Calculations on the reaction Ga-O + H2 → Ga-H + H-O of one molecule with one Ga-O bond in InGaZnO4 in the amorphous state (at one 1.86 Å bond picked as typical, with the attacked Ga bonded to 4 O, and the leaving O to 2 Ga, 1 Zn and 1 In at angles of 83°, 98° and 116° to the bond) with r2SCAN+rVV10 (remark: a learned potential made the glass) yield a ΔE_ZPE (free gas + empty glass → pre-reactive complex) of 0.21 eV. With PBE0-D3(BJ) on r2SCAN+rVV10 geometries, we obtain for the reaction Mg-O + H2O → Mg-OH + H-O of one molecule with one Mg-O bond in MgSiO3 in the amorphous state (at one 3.04 Å bond picked as typical, with the attacked Mg bonded to 5 O, and the leaving O to 2 Si at angles of 77° and 149° to the bond) (remark: a learned potential made the glass; the attacked bond doesn't fully break) a calculated supercell bandgap at the Γ point in the transition state of 6.14 eV and a calculated Γ-point band gap of the product supercell of 6.10 eV. With r2SCAN-D4//ωB97X-D3(BJ), we obtain for Cl atom elimination from SiF2ClBr upon gas-phase electron capture to leave the SiF2Br⁻ anion (remark: not checked against measurements) a thermodynamic threshold energy at 0 K of 2.22 eV. With RPBE//PBE0-D3(BJ), we obtain for the gas-phase reaction CH3NC(CH3)NCO → CH3NC(CH3)N + CO (remark: not checked against measurements; a species has a lower, rearranged form) a reaction enthalpy at 298 K of 308.8 kJ/mol. With ωB97X-D3(BJ), we obtain for gaseous Sr(OH)2⁻ (doublet, anion of: dihydroxostrontium) an E_ZPE of 0.628 eV, a lowest vibrational frequency in the harmonic approximation of 104 1/cm and a highest harmonic frequency ω_max of 3985 1/cm. Calculations on the aqueous cleavage of the Ge-Ge bond of GeH(GeH3)(OH)-GeH3 (a cluster model of germanium) by HF2⁻ (3 further explicit waters, etchant at 1 mol/L, direct path with no adduct) with ωB97M-V/C-PCM//B3LYP-D4 (remark: this method missed its lab check; ωB97M-V's barriers for Ge and SiGe are far above those from measured etch rates) yield a Gibbs energy of activation at 25 °C taken as the largest increase from the reactants or any preceding minimum of 121.1 kJ/mol and a log10 of the Eyring rate constant per bond (s⁻¹) at 25 °C and 1 M etchant of -8.4. With DFT-r2SCAN, we obtain for a defect pair of substitutional B on the Si site and the Li interstitial in low quartz (silicon(IV) oxide) (charge 0, C1 but nearly C2 symmetry, local vibrational mode: the highest of 4, mostly of atoms other than the defect's B, in a phonon gap) a mode kinetic energy fraction on O at 1.52 Å from the defect B atom (higher value of 2 such neighbors) of 0.26, a fraction of the mode's kinetic energy on an O atom 1.52 Å from the defect's B (smaller fraction of 2 such atoms) of 0.25, a mode kinetic energy fraction on O at 1.44 Å from the defect B atom (higher value of 2 such neighbors) of 0.09, a mode kinetic energy fraction on the top contributor of 4 nearby Si atoms of 0.09, a fraction of the mode's kinetic energy on a nearby Si atom (2nd largest contribution among 4 such atoms) of 0.09 and a fraction of the mode's kinetic energy on an O atom 1.44 Å from the defect's B (smaller fraction of 2 such atoms) of 0.07. Calculations on the aqueous cleavage of the In-O bond of In(OH)2(H2O)-OIn(OH)2(H2O) (a cluster model of In2O3) by F⁻ (3 further explicit waters, etchant at 1 mol/L, a path on which the metal first binds the new group) with r2SCAN-D4/SMD//B3LYP-D4 (remark: this method missed its lab check; the metal has fewer neighbors than in many solids, so may react far more easily than its film; the metal may hold too few waters; ωB97M-V's barriers on metals are below measured ones; forms with a further bridge, which can be much lower, were left out) yield a Gibbs energy of activation at 25 °C taken as the largest increase from the reactants or any preceding minimum of 28.3 kJ/mol and a log10 of the Eyring rate constant per bond (s⁻¹) at 25 °C and 1 M etchant of 7.8.